r2SCAN predicts that Ag3RhCl6 (space group P21/c) has an Ag 4d orbital occupancy per atom of 9.9, a mean energy of the filled silver 4d states measured from the valence band edge of -2.11 eV, a Rh 4d orbital occupancy per atom of 7.6, a mean energy of the filled rhodium 4d states measured from the valence band edge of -2.41 eV, a Cl 3p orbital occupancy per atom of 5.4 and a mean energy of the filled chlorine 3p states measured from the valence band edge of -3.27 eV.

r2SCAN predicts that orthorhombic Pt-Sn compound PtSn2 (space group Pnnm) has a density of states at the Fermi level of 0.49 per eV per atom.

r²SCAN+rVV10 shifted to the HSE06 gap predicts that tetragonal cesium thallium zinc chloride (CsTl2ZnCl5) (space group I4/mcm) has a long-wavelength limit of the optical refractive index n∞ of 1.92, an ε∞ of 3.68, an index of refraction n for 589 nm light of 1.97, a birefringence Δn at long wavelengths of 0.028, a birefringence (λ = 589 nm) of 0.034 and an Abbe value of 25.

As measured, Cs3AsO4 (phase not stated) has a formation enthalpy of -1668.5 kJ/mol (298.15 K). r2SCAN predicts that orthorhombic Cs3AsO4 (space group Pnma) has a formation energy from the elements of -1.86 eV atom⁻¹.

r²SCAN with spin–orbit coupling gives cubic yttrium cobalt germanide (Y12Co6Ge) (space group Im-3) a m_orb(Y) for M ∥ a of -0.004 Bohr magnetons and a m_orb(Co) for M ∥ a of 0.042 Bohr magnetons.

r²SCAN shifted to the HSE06 gap predicts that monoclinic Zr-Ti-Ni-Sn compound ZrTiNi2Sn2 (space group Pm) has a computed onset energy in excess of the band gap Eg of 0.62 eV, a direct-transition absorption onset at α = 10 × 10⁴ cm⁻¹ of 1.41 eV, a direct absorption coefficient at 589 nm of 55 per μm and an ideal PCE at 0.5 μm absorber thickness (direct transitions only) of 11.3 %.

r²SCAN+rVV10 predicts that trigonal Ni-Pt-Bi compound NiPtBi (space group P-3m1) has a ρλ product along the least favorable axis of 29.6 ×10⁻¹⁶ Ω m² and a degree of spin polarization of the current of 52 %.

r2SCAN gives tetragonal rubidium protactinium vanadium oxide (RbPaV2O7) (space group P4/mmm) an abs(m_spin) on V (SOC) of 0.62 Bohr magnetons.

r2SCAN gives orthorhombic Cu-Ag-Au-Zn compound CuAg2Au2Zn (space group Pmc2_1) a plasma frequency of 6.32 eV, a √⟨v_F²⟩ of 10.5 ×10⁵ m/s, a bulk resistivity × electron mean free path of 13.9 ×10⁻¹⁶ Ω m², an ωp,min of 6.22 eV, a largest principal plasma frequency of 6.42 eV and a ρλ along the most favorable axis of 13.3 ×10⁻¹⁶ Ω m².

r2SCAN predicts that monoclinic Y4COS2 (space group P2/m) has a mean Bader effective charge QB of Y of 1.78 e, a mean Bader effective charge QB of C of -2.40 e, a mean Bader effective charge QB of O of -1.58 e and a mean Bader effective charge QB of S of -1.57 e.

r2SCAN gives quaternary Heusler MnCoNiSn a relative change in magnetic moment per unit volumetric strain, (dM/M)/(dV/V) of 0.32 and a bulk modulus (K) of 154 GPa.

r²SCAN+U gives trigonal sodium bismuth cobalt fluoride (NaBiCoF6) (space group P-31c) a mean atomic volume of 14.2 Å3/atom.

r2SCAN gives tetragonal sodium barium cerium fluoride (Na2BaCeF8) (space group I-4m2) an electric field gradient (EFG) Vzz at barium nuclei of -5.99 ×10²¹ V/m², a barium electric field gradient (EFG) asymmetry parameter of 0.00, a size of the Ba NMR quadrupolar coupling CQ of 34.2 MHz, a maximum barium nuclear quadrupole resonance (NQR) frequency of 17.1 MHz, an electric field gradient (EFG) Vzz at cerium nuclei of 1.87 ×10²¹ V/m² and a cerium electric field gradient (EFG) asymmetry parameter of 0.00.

r2SCAN gives orthorhombic titanium aluminum nitride (Ti3AlN) (space group Cmcm) an imaginary dielectric function ε2 (interband only) at 3 eV of 14 and an imaginary dielectric function ε2 (interband only) at 5 eV of 9.0.

r²SCAN with spin–orbit coupling gives WFeB4 (space group P-6m2) a magnetocrystalline anisotropy K of 1.01 MJ/m³ and a magnetic anisotropy energy (MAE) of 0.33 meV per magnetic atom.

r2SCAN predicts that cubic Pt-Ag compound Pt7Ag (space group Fm-3m) has a Pt 5d orbital occupancy per atom of 9.0, a DOS-weighted average of E − EF over occupied Pt 5d states of -3.26 eV, an Ag 4d orbital occupancy per atom of 9.8 and a DOS-weighted average of E − EF over occupied Ag 4d states of -4.26 eV.